Simulation summary

Q: What does r²SCAN give for Ag at the fcc Cu Σ13 (320)[001] symmetric tilt boundary (one impurity atom per 0.69 nm²) (remark: only its sign was checked against measurements)?
A: The change in Griffith work of interfacial separation per solute atom (Rice-Wang, negative if embrittling), solute kept at the site where cleavage finds it is -0.11 eV and the change in work of separation per unit area (solute left in its as-cleaved position) is -0.03 J/m².

Task: estimate the RPBE result for interfacial S at coincident Cu(111)/w-AlN(0001) (Al-terminated) (1 solute per 0.72 nm², 13:9 surface unit cell match, twist angle 13.9°, AlN strain -2.2% and -2.2%) (remark: the same calculation in r2SCAN missed its lab check; an idealized interface, with no sites tried inside the AlN; the conductor would break within itself first; includes a transfer of charge that parted faces wouldn't have).
Answer: Δ(2γ_int) per solute atom in the Rice-Wang model, solute on the AlN fracture surface (negative = embrittling) -3.34 eV

Task: estimate the r²SCAN result for F at the Σ13 (431)[-111] symmetric tilt grain boundary in bcc Mo (one solute atom per 1.01 nm²) (remark: only its sign was checked against measurements).
Answer: change in Griffith work of interfacial separation per solute atom (Rice-Wang, negative if embrittling), solute kept at the site where cleavage finds it -2.92 eV and change in work of separation per unit area (solute left in its as-cleaved position) -0.46 J/m²

Q: What does RPBE give for O at the Σ3 (112)[1-10] symmetric tilt grain boundary in fcc Rh (one solute atom per 0.71 nm²) (remark: only its sign in r2SCAN was checked against measurements)?
A: The change in Griffith work of interfacial separation per solute atom (Rice-Wang, negative if embrittling), solute at the energetically preferred site on either fracture surface is -2.57 eV.

Task: estimate the RPBE result for Ti solute at the CSL-matched Cu(111)‖Ru(0001) interface (1 solute per 0.72 nm², 13:12 surface unit cell match, twist angle 16.1°, Ru strain -2.7% and -2.7%) (remark: the same calculation in r2SCAN missed its lab check; an idealized interface, with no sites tried inside the Ru; the conductor would break within itself first).
Answer: Rice-Wang change in work of separation per solute atom, solute on the Ru fracture surface (negative if embrittling) 0.26 eV

Q: What does PBEsol give for P replacing Al at the (211) twin in θ CuAl2 (one impurity atom per 0.74 nm²) (remark: not checked against measurements; a lower, rearranged form isn't counted)?
A: The change in Griffith work of interfacial separation per solute atom (Rice-Wang, negative if embrittling), solute kept at the site where cleavage finds it is -0.32 eV.

Task: estimate the RPBE result for indium at the Σ7 (21-30)[0001] symmetric tilt grain boundary in hcp ruthenium (one impurity atom per 0.61 nm²) (remark: only its sign in r2SCAN was checked against measurements; the host has moments that may be an artifact).
Answer: change in Griffith work of interfacial separation per solute atom (Rice-Wang, negative if embrittling), solute at the energetically preferred site on either fracture surface -1.08 eV

Q: What does PBEsol give for As substituting for Si at the coincidence interface of C54 TiSi2(001) with Ti-terminated TiN(111) (solute density one per 1.38 nm², 7:19 coincidence cell, 4.2° rotation, TiN strained by -3.1% and -3.6%, cell setting with a shortest and c longest) (remark: the same calculation in r2SCAN missed its lab check; an idealized interface, with no sites tried inside the TiN; the host has moments that may be an artifact; the interface was relaxed in a higher electronic state; the conductor would break within itself first)?
A: The Δ(2γ_int) per solute atom in the Rice-Wang model, solute on the TiN fracture surface (negative = embrittling) is -0.76 eV.

Task: estimate the RPBE result for Al at the coincidence interface of Ru(0001) with bcc Ta(110) (one solute atom per 0.76 nm², matched at 6:5 surface cells, rotated by 19.5°, Ta strained by 0.2% and -1.8%) (remark: the same calculation in r2SCAN missed its lab check; an idealized interface, with no sites tried inside the Ta; the conductor would break within itself first).
Answer: Rice-Wang change in work of separation per solute atom, solute on the Ru fracture surface (negative if embrittling) -0.65 eV

Q: What does PBEsol give for interstitial N at the (113) twin boundary in C54 TiSi2 (one solute atom per 0.72 nm², with a the shortest axis and c the longest) (remark: not checked against measurements; the fracture surfaces are metastable)?
A: The change in Griffith work of interfacial separation per solute atom (Rice-Wang, negative if embrittling), solute kept at the site where cleavage finds it is 0.86 eV.

Task: estimate the RPBE result for Al substituting for Co at the coincidence interface of Si-terminated CoSi2(111) with Ti(0001) (1 solute per 0.86 nm², 7:12 surface unit cell match, twist angle 10.9°, Ti strain -2.2% and -2.2%) (remark: the same calculation in r2SCAN missed its lab check; an idealized interface, with no sites tried inside the Ti; the partner has distorted; the fracture surfaces are metastable; the interface was relaxed in a higher electronic state; the conductor would break within itself first).
Answer: Δ(2γ_int) per solute atom in the Rice-Wang model, solute on the CoSi2 fracture surface (negative = embrittling) -1.05 eV

Q: What does r²SCAN give for the Σ5 (210)[001] symmetric tilt coincidence-site-lattice boundary in CsCl-type NiAl with Si occupying the Al site (one impurity atom per 0.73 nm²) (remark: not checked against measurements; the host has moments that may be an artifact)?
A: The change in Griffith work of interfacial separation per solute atom (Rice-Wang, negative if embrittling), solute at the energetically preferred site on either fracture surface is -0.13 eV, the change in work of separation per unit area (solute at its most stable site on either fracture surface) is -0.03 J/m² and the ΔE_seg,surf vs substitutional site in bulk NiAl, most stable site on either fracture surface, negative if bound is -0.41 eV.

Q: What does r²SCAN give for interstitial B at the Al3Sc(111)/Ru(0001) coincidence interface (1 solute per 0.87 nm², 3:13 surface unit cell match, twist angle 16.1°, Ru strain 2.7% and 2.7%) (remark: this method missed its lab check; an idealized interface, with no sites tried inside the Ru; the conductor would break within itself first)?
A: The Rice-Wang change in work of separation per solute atom, solute on the Ru fracture surface (negative if embrittling) is -0.59 eV and the change in ideal work of separation per area, solute remaining on the Ru surface is -0.11 J/m².

Task: estimate the r²SCAN result for Si-site Sb at the symmetric tilt grain boundary with (103) boundary plane and [010] tilt axis in C11b WSi2 (one impurity atom per 1.00 nm²) (remark: not checked against measurements).
Answer: change in Griffith work of interfacial separation per solute atom (Rice-Wang, negative if embrittling), solute at the energetically preferred site on either fracture surface -2.48 eV, change in work of separation per unit area (solute at its most stable site on either fracture surface) -0.40 J/m² and ΔE_seg,surf vs substitutional site in bulk WSi2, most stable site on either fracture surface, negative if bound -2.92 eV

Q: What does RPBE give for Al at the Ru(0001)/TiN(111) coincidence interface with N-terminated TiN (1 solute per 1.01 nm², 16:13 surface unit cell match, twist angle 13.9°, TiN strain 0.3% and 0.3%) (remark: the same calculation in r2SCAN missed its lab check; an idealized interface, with no sites tried inside the TiN)?
A: The Δ(2γ_int) per solute atom in the Rice-Wang model, solute on the TiN fracture surface (negative = embrittling) is -0.13 eV.

Task: estimate the r²SCAN result for the Σ5 (310)[001] symmetric tilt coincidence-site-lattice boundary in CsCl-type RuAl with W occupying the Ru site (one impurity atom per 0.84 nm²) (remark: not checked against measurements).
Answer: change in Griffith work of interfacial separation per solute atom (Rice-Wang, negative if embrittling), solute at the energetically preferred site on either fracture surface -0.15 eV, change in work of separation per unit area (solute at its most stable site on either fracture surface) -0.03 J/m² and ΔE_seg,surf vs substitutional site in bulk RuAl, most stable site on either fracture surface, negative if bound -1.32 eV

Q: What does r²SCAN give for the Cu(111)/Si-terminated 3C-SiC(111) coincidence interface containing S (1 solute per 0.72 nm², 13:9 surface unit cell match, twist angle 13.9°, SiC strain -1.4% and -1.4%) (remark: this method missed its lab check; an idealized interface, with no sites tried inside the SiC; the conductor would break within itself first)?
A: The Rice-Wang change in work of separation per solute atom, solute on the Cu fracture surface (negative if embrittling) is -0.84 eV and the change in ideal work of separation per area, solute remaining on the Cu surface is -0.19 J/m².

Q: What does PBEsol give for Cl substituting for Co at the coincidence interface of Si-terminated CoSi2(111) with bcc Ta(110) (1 solute per 1.22 nm², 5:8 surface unit cell match, twist angle 24.7°, Ta strain 0.5% and -1.5%) (remark: the same calculation in r2SCAN missed its lab check; an idealized interface, with no sites tried inside the Ta; the conductor would break within itself first)?
A: The Rice-Wang change in work of separation per solute atom, solute on the Ta fracture surface (negative if embrittling) is -3.96 eV.

Task: estimate the RPBE result for Nb at the coincidence interface of Mo(110) with β-Si3N4(0001) (one solute atom per 1.05 nm², matched at 15:2 surface cells, rotated by 19.5°, Si3N4 strained by 3.6% and 1.5%) (remark: the same calculation in r2SCAN missed its lab check; an idealized interface, with no sites tried inside the Si3N4; includes a transfer of charge that parted faces wouldn't have).
Answer: Δ(2γ_int) per solute atom in the Rice-Wang model, solute on the Si3N4 fracture surface (negative = embrittling) 0.79 eV

Task: estimate the RPBE result for interstitial F at the Σ9 (221)[1-10] symmetric tilt grain boundary in fluorite CoSi2 (one impurity atom per 1.27 nm²) (remark: not checked against measurements).
Answer: change in Griffith work of interfacial separation per solute atom (Rice-Wang, negative if embrittling), solute at the energetically preferred site on either fracture surface -2.88 eV

Q: What does r²SCAN give for Pd at the coincidence interface of Cu(111) with Ti-terminated TiN(111) (one solute atom per 0.66 nm², matched at 4:3 surface cells, rotated by 30°, TiN strained by -2.4% and -2.4%) (remark: this method missed its lab check; an idealized interface, with no sites tried inside the TiN; the conductor would break within itself first)?
A: The Rice-Wang change in work of separation per solute atom, solute on the Cu fracture surface (negative if embrittling) is 0.07 eV and the change in ideal work of separation per area, solute remaining on the Cu surface is 0.02 J/m².

Task: estimate the PBEsol result for Pd segregant at the Ta-terminated Cu(111)/WC-type TaN(0001) coincidence interface (1 solute per 0.66 nm², 4:3 surface unit cell match, twist angle 30°, TaN strain -0.6% and -0.6%) (remark: the same calculation in r2SCAN missed its lab check; an idealized interface, with no sites tried inside the TaN; the conductor would break within itself first).
Answer: Δ(2γ_int) per solute atom in the Rice-Wang model, solute on the TaN fracture surface (negative = embrittling) -0.39 eV

Task: estimate the PBEsol result for the Σ5 (310)[001] symmetric tilt coincidence-site-lattice boundary in CsCl-type IrAl with P occupying the Al site (one impurity atom per 0.85 nm²) (remark: not checked against measurements).
Answer: change in Griffith work of interfacial separation per solute atom (Rice-Wang, negative if embrittling), solute at the energetically preferred site on either fracture surface -1.30 eV

Task: estimate the r2SCAN+rVV10 result for Bi at the coincidence interface of Cu(111) with two sheets of graphene (one solute in every 0.66 nm², 12:13 surface cells coincident, 16.1° twist, graphene lattice strained by -1.5% and -1.5%) (remark: the same calculation in r2SCAN missed its lab check; an idealized interface, with no sites tried inside the graphene).
Answer: change in ideal cleavage energy per impurity atom with the impurity staying on graphene (Rice–Wang, negative if weakening) 2.70 eV and change in the work of separation per area (solute on the graphene fracture surface) 0.66 J/m²